Simulation summary

Ba$_3$O$_7$Ti$_2$ (No. 42) | r2SCAN meta-GGA | pressure derivative of the highest mode frequency 4.0 cm-1/GPa | mode Grüneisen parameter of the highest-frequency phonon 0.64 | minimum mode Grüneisen parameter for frequencies at or above 50 cm-1 -7.19 | B$_0$ 100 GPa
Cl$_6$Cs$_2$Ge (No. 225), n-type carriers | HSE06 + SOC | thermopower S with 1e+18 carriers/cm³ at 900 K -572 μV/K | thermopower S with 1e+19 carriers/cm³ at 900 K -375 μV/K | thermopower S with 1e+20 carriers/cm³ at 900 K -188 μV/K | thermopower S with 1e+21 carriers/cm³ at 900 K -52 μV/K
ScRhTe (F-43m), electrons | r²SCAN + SOC (remark: The undoped crystal's own electrons and holes change the coefficient by 10 μV/K or more up to 10¹⁹ per cm³ at 900 K, and the second set's often at heavier doping and lower temperature too. Those values hang on the gap, and on giving electrons and holes the same relaxation time. r2SCAN usually makes a gap too narrow. HSE06 gives these bands a gap of 0.91 eV) | thermopower S with 1e+18 carriers/cm³ at 300 K -604 μV/K | thermopower S with 1e+19 carriers/cm³ at 300 K -406 μV/K | thermopower S with 1e+20 carriers/cm³ at 300 K -210 μV/K | thermopower S with 1e+21 carriers/cm³ at 300 K -68 μV/K
BiP$_2$S$_6$Tl (No. 4) | r2SCAN meta-GGA | maximum thickness-shear-mode (TSM) coupling coefficient k² 17.3 % | highest e$_{31}$,f under substrate clamping 0.65 C/m² | energy harvesting figure of merit in the optimum orientation 2.0 GPa
K3GdSi2O7 (P63/mcm) | r²SCAN and HSE06 | high-frequency relative permittivity 2.58 | ε$_{ionic}$ 5.86 | optical index n 1.60 | optical birefringence 0.002 | normal-incidence reflectance below the band gap 0.054 | electronic part of the polarisability (α$_{el}$) 16.9 Å³ per formula unit
As$_3$BrHg$_2$ (No. 15), at 600 K | r²SCAN+rVV10 | third- to second-order force ratio F$_3$/F$_2$ in percent at classical thermal displacements 24 | four-phonon share of heat-carrying phonon scattering in per cent 43 | coherences' conductivity κ$_C$ as a percentage of total lattice thermal conductivity 28
Bi$_3$InSe$_8$Sn$_2$ (No. 12), at 300 K | r²SCAN+rVV10 | median phonon group velocity (heat-carrying modes, κ$_{max}$ direction) 1.2 km/s | median phonon lifetime (heat-carrying modes, κ$_{max}$ direction) 8.7 ps
AuK$_3$Se$_2$ (No. 167), at 300 K | r²SCAN+rVV10 | upper cut-off frequency enclosing 50% of the integrated spectral thermal conductivity κ(ω) for 100 nm grains 30 cm^-1 | upper cut-off frequency enclosing 90% of the integrated spectral thermal conductivity κ(ω) for 100 nm grains 83 cm^-1
NiSc (No. 221) | r2SCAN meta-GGA | T$_c$ assuming an effective Coulomb repulsion μ* of 0.10 0.00 K | T$_c$ assuming an effective Coulomb repulsion μ* of 0.16 0.00 K
C$_9$H$_{17}$NO$_6$ (No. 4) | r2SCAN meta-GGA | index of refraction (polarization at polar angle 57° from z, azimuth 180° from x) 1.539 | n (E ∥ b) 1.576 | index of refraction (polarization at polar angle 33° from z, azimuth 0° from x) 1.623
Ca$_3$Cu$_2$Mg$_2$Sb$_4$ (No. 164), at 600 K | r²SCAN+rVV10 | frequency below which phonons contribute 50% of κ$_L$ 49 cm^-1 | frequency below which phonons contribute 90% of κ$_L$ 105 cm^-1
Al$_6$B$_4$Cu$_2$O$_{17}$ (No. 8), at 600 K | r2SCAN meta-GGA | phononic part of the thermal conductivity for heat flow along the crystallographic a axis 1.6 W/m·K | lattice thermal conductivity along [010] 2.3 W/m·K | κ$_L$ along c 1.6 W/m·K